DFT results

- MnMoO₄ in Cmmm, +1% equibiaxial strain in (010): DFT (LDA) (remark: doubtful) strain energy Es 3.768 meV/atom
- ordered In₀.₅Ga₂.₅P₂ in R3m: r2SCAN+rVV10 density of states within about 0.2 eV of the Fermi energy 0.060 states/eV per atom
- TiMnGa₂ in Cmmm: DFT-PBE density of states within about 0.2 eV of the Fermi energy 0.636 states/eV per atom, near-EF spin polarization 4.17 %, maximum spin magnetic moment on a single atom 2.430 μB
- ordered WS₁.₅Se₀.₅ in Pm: GFN1-xTB (tight binding) cell volume per atom 17.3 Å^3/atom
- CuZnO2 in P3m1: DFT-PBE density of states within about 0.2 eV of the Fermi energy 0.708 states/eV per atom, mean magnitude of the group velocity on the Fermi surface 2.031 10⁵ m/s
- ScGaAl2N4 in P4mm, -1% uniaxial strain along [100]: DFT-r2SCAN calculated energy gap 1.17 eV
- Zn₂PCl in P3m1, ε_biax = +1.5% in the (0001) plane, all other strains zero: PBEsol+D3(BJ) strain energy Es 5.082 meV/atom, mean in-plane stress σ∥ (positive = tensile) 2.510 GPa
- MgAl₂SiO₆ in P3̄m1, +1.5% equibiaxial strain in (0001): LDA (VWN) hole effective mass mh* harmonically averaged over directions 1.251 m_0
- WSnS₂Te₂ in Imm2: DFT-PBEsol calculated energy gap 0.00 eV
- YBi₂O₄Cl in P4/mmm: DFT-r2SCAN c13 31.64 GPa, c33 90.95 GPa, c44 23.35 GPa, Voigt-Reuss-Hill Poisson ratio ν_VRH 0.275, aggregate compressional wave velocity VP 4.197 km/s, shear sound speed (polycrystalline) 2.337 km/s
- ScGe₂SbTe₅ in P3m1, +1.5% equibiaxial strain in (0001): rev-vdW-DF2 me* 0.25 m_0
- RuCuAg in I4mm: PET-OMAD-S (machine-learned potential) c44 83.67 GPa, Voigt-Reuss-Hill Poisson ratio ν_VRH 0.355, aggregate compressional wave velocity VP 4.848 km/s, shear sound speed (polycrystalline) 2.300 km/s, θD^el 321.3 K
- BaVSe₃ in P6₃/mmc, ferromagnetic order: DFT (LDA) magnetization M 0.15 μB per atom
- Li₄CuAsF₃ in P6/mmm: PET-MAD-S 1.6 (machine-learned potential) lowest ω_opt(Γ) (< 0 if imaginary) 59.90 cm⁻¹
- MoMnB₈ in P2/m: SevenNet-l3i5 (machine-learned potential) Hill-averaged shear modulus GH 121.7 GPa, Young's modulus (Voigt–Reuss–Hill average) 310.2 GPa
- Au₅Ni₃Sn₈ in P3̄m1: PET-OMat-S (machine-learned potential) bulk modulus K 83 GPa